Calculated properties

hexagonal La3RhIrPtSn3 in P-6 was studied in r²SCAN, where its DOS at E_F equals 0.51 per eV per atom. Cs2NpCl4F2 in I4/mmm was studied in r²SCAN+U, where its average net Bader charge per Cs atom equals 0.90 e, its average net Bader charge per Np atom equals 2.50 e, its average net Bader charge per Cl atom equals -0.72 e and its average net Bader charge per F atom equals -0.71 e.